DFT results

Compound	Space group	System	Method	Remark	Energy of substitution [eV]
α-Sn	-	substitutional Y dopant, 1 in 32	r²SCAN+D3(BJ)	doubtful	0.80
tetragonal TiAu₂	I4/mmm, tetragonal	Sr substitutional on Ti, 1 in 9	PBEsol	-	1.25
T′-La₂CuO₄	I4/mmm, tetragonal	Se substitutional on O (4-fold site), 1 in 20	MACE-MPA-0 (machine-learned potential)	-	4.91
MgCrPd6	Pmmm	V substituting for Cr, 1 in 4	MACE-MPA-0 (machine-learned potential)	-	-0.90
rhombohedral Tl₂InBiBr₆	R3, rhombohedral	I substitutional on Br (site 2 of 2), 1 in 18	PET-OMAD-S (machine-learned potential)	-	0.40
tetragonal Cs₂PbCrCl₆	I4/m, tetragonal	Sb substitutional on Pb, 1 in 4	PET-OMat-S (machine-learned potential)	-	1.68
trigonal TaW₃Se₆Te₂	P3m1, trigonal	Sb substitutional on Te (next to 3 Ta), 1 in 6	LDA	doubtful: it includes the strain energy of another functional's geometry	0.47
wolframite-type ScNbO₄	-	Al substitutional on Sc, 1 in 4	r²SCAN+D3(BJ)	-	2.12
orthorhombic Ru₃CoNi₂Al₆	Amm2, orthorhombic	Pd substitutional on Ru (next to 8 Al, 2 Co, 1 Ni and 3 Ru), 1 in 6	r²SCAN+SOC	-	-0.32
orthorhombic EuCr₂As₂	Immm, orthorhombic	Fe substitutional on Cr, 1 in 16	PBEsol	-	-0.08
monoclinic BiAt	C2/m, monoclinic	Se substitutional on Bi (3-fold site), 1 in 12	r²SCAN+D3(BJ)	doubtful	0.08
Y3PdAg2	P-3m1	Pt substituting for Pd, 1 in 6	PBEsol	-	-0.77
hexagonal Ti₂PtCuAl₂	P-6m2, hexagonal	Mn substitutional on Ti, 1 in 16	PBEsol	-	0.84
trigonal In₅AlP₄Sb₂	P3m1, trigonal	S substitutional on Sb (site 1 of 2), 1 in 6	r2SCAN	-	-0.69
A15 V3Pd	Pm-3n	Li substituting for V, 1 in 24	SevenNet-0 (machine-learned potential)	-	0.40
rhombohedral La₃BiO	R-3m, rhombohedral	W substitutional on Bi, 1 in 7	r2SCAN	-	3.71